Calculated properties

Task: estimate the AM05 result for intermetallic MgAl in R-3m.
Answer: DOS near E_F (about ±0.2 eV) 0.416 states/eV per atom and average Fermi velocity 11.82 10⁵ m/s